Computed values

crystal	system	method	remark	rigid-host harmonic frequency ω of guest mode 7 (in descending order of frequency) [cm⁻¹]	rigid-host harmonic frequency ω of guest mode 8 (in descending order of frequency) [cm⁻¹]	rigid-host harmonic frequency ω of guest mode 9 (in descending order of frequency) [cm⁻¹]
densified a-SiO₂	one CO2 molecule, at rest in the lowest-energy site of one cell, centered 3.02 Å from the nearest atom of the pristine glass, shortest O–O contact 2.68 Å	r2SCAN+rVV10	the glass is a bond-switching model	160	110	100